Calculated properties

DFT-r2SCAN predicts that CaCu3In2 in Cmcm has a theoretical band gap of 0.00 eV. DFT-r2SCAN gives RbAsF4 in P21 a theoretical band gap of 5.20 eV. DFT-HSE06 gives La2ZnPdO6 in P21/c, no. 14 a theoretical band gap of 2.94 eV. DFT-HSE06 gives RbCuBr6 in P-1 a theoretical band gap of 0.68 eV. DFT-HSE06 predicts that Sc2In3UTe6 in C2/m, no. 12 has a theoretical band gap of 0.00 eV. DFT-r2SCAN gives FeNi6Al in P4/mmm a theoretical band gap of 0.00 eV. DFT-HSE06 gives C20H18Cl4N8Pd2 in P-1, no. 2 a theoretical band gap of 3.89 eV. DFT-HSE06 predicts that Pb2Cu3B4O11 in P2/c, no. 13 has a theoretical band gap of 3.92 eV. DFT-HSE06 predicts that CaMgSn in P-62m, no. 189 has a theoretical band gap of 0.14 eV. DFT-HSE06 predicts that CrTiSe3 in P21/m has a theoretical band gap of 0.47 eV. DFT-HSE06 predicts that PrZn2PN4 in I-42m, no. 121 (remark: 4f levels left out) has a theoretical band gap of 3.44 eV. DFT-HSE06 gives La2HfO5 in Pnma, no. 62 a theoretical band gap of 5.57 eV. DFT-r2SCAN gives Ag2SbAsS4 in Imma a theoretical band gap of 0.00 eV. DFT-HSE06 gives Ca3(BO3)2 (tricalcium diborate) in Pnnm, no. 58 a theoretical band gap of 6.20 eV. DFT-r2SCAN gives WMn2B in Cmcm, no. 63 a theoretical band gap of 0.00 eV. DFT-HSE06 predicts that C18H15CrNO3 in P-1, no. 2 has a theoretical band gap of 3.98 eV. DFT-HSE06 gives RhNpRuO6 in P-31c a theoretical band gap of 1.50 eV. r2SCAN+rVV10 gives LaSnBi3 in Pbcm, no. 57 a theoretical band gap of 0.00 eV. DFT-HSE06 gives C12H20N2O in P21 a theoretical band gap of 4.23 eV. DFT-r2SCAN predicts that Ta4Fe7Ge6 in Im-3m, no. 229 has a theoretical band gap of 0.00 eV. DFT-r2SCAN gives Zr2GaSb in P21/m, no. 11 a theoretical band gap of 0.00 eV. DFT-HSE06 predicts that KCdSbCl6 in P312, no. 149 has a theoretical band gap of 4.27 eV. DFT-HSE06 gives CaMg14CoO16 in Pmmm, no. 47 a theoretical band gap of 4.64 eV. DFT-HSE06 gives SrGaPO in P63mc, no. 186 a theoretical band gap of 2.81 eV. DFT-HSE06 gives CaFeO2I in C2/m, no. 12 a theoretical band gap of 2.36 eV. DFT-HSE06 predicts that Sr2HgSb2 in Cmc21, no. 36 has a theoretical band gap of 0.64 eV. DFT-HSE06 predicts that Ca2PbUS6 in R3, no. 146 has a theoretical band gap of 1.55 eV. DFT-r2SCAN gives Ba3Ag9Au2 in Immm, no. 71 a theoretical band gap of 0.00 eV. DFT-HSE06 predicts that Au9Ga2Bi in P6/mmm, no. 191 has a theoretical band gap of 0.00 eV. r2SCAN+rVV10 gives RbCuICl6 in C2 a theoretical band gap of 1.21 eV. DFT-r2SCAN predicts that CmZr2F12 in C2/m, no. 12 has a theoretical band gap of 0.00 eV. DFT-HSE06 predicts that SrAg5F8 in I-4m2, no. 119 has a theoretical band gap of 0.96 eV.